DFT results

Formula  Space group  System  Method  Remark  Electron effective mass m* [m₀]
Cu₂InAlO₄  Imm2, #44  +1% biaxial strain in the (100) plane  DFT (PBE)  -  0.51
Bi4S3Te3  R3m  -1% uniaxial strain along [1-100]  DFT-LDA  doubtful: the gap is so narrow that the bands may be inverted  0.26
ordered Mg₀.₅Zn₀.₅O  P3m1, #156  -0.5% biaxial strain in the (0001) plane  DFT (PBE)  -  0.26
LaScO₃  P3m1, #156  -  DFT (PBEsol)  -  1.01